{"compound": "Ti₄Mn₃Rh", "space_group": "P4/mmm, No. 123", "system": "[110] axis strained uniaxially by -3%", "method": "MACE-MPA-0 (machine-learned potential)", "cell volume per atom [Å³ per atom]": 13.5}